According to r2SCAN+rVV10, SiOS (I212121) has a G of 31 GPa and a Young's modulus of elasticity of 72 GPa.
According to r2SCAN, Ag₂HfGeO₅ (P2₁/c) has an enthalpy of formation of -1.86 eV atom⁻¹.
According to HSE06, Fe₂MoO₆ (R3m) has a calculated energy gap of 3.44 eV.
At the r2SCAN level, Ga₅C₄ (P1̄) shows an enthalpy of formation of 0.07 eV atom⁻¹.
At the r2SCAN+rVV10 level, Zn3MoO6 (Pna21) shows a total magnetic moment per atom of 0.00 μB/atom.
At the r2SCAN level, YMn2AlGe (I4mm) shows a V/N of 18.4 Å³ per atom.
At the r2SCAN level, Ti3WN6 (C2/m) shows an enthalpy of formation of -1.26 eV atom⁻¹.
At the r2SCAN level, layered perovskite Sr2MoO4 (I4/mmm) shows a crystallographic density Dx of 5.61 g/cc, a decomposition energy (negative if stable) of -7 meV per atom, a cohesive energy of 5.69 eV atom⁻¹ and a DOS at EF of 0.14 per eV per atom.
At the r2SCAN level, Fe₂Pd₃CuAl₆ (P3̄m1) shows a crystallographic density Dx of 6.78 g/cc, a decomposition energy (negative if stable) of 40 meV per atom, a cohesive energy of 4.47 eV atom⁻¹ and a DOS at EF of 0.38 per eV per atom.
According to r2SCANh, Bi₂Ti₂O₇ (Fd3̄m) has a total magnetic moment per atom of 0.00 μB/atom.
According to r2SCAN+U+rVV10, MnFe₃In₂O₉ (Cmcm) has an enthalpy of formation of -1.80 eV atom⁻¹.
At the r2SCAN level, Sc₄₆Ta₁₅Al₄₇ (Fm3̄m) shows a V/N of 19.0 Å³ per atom.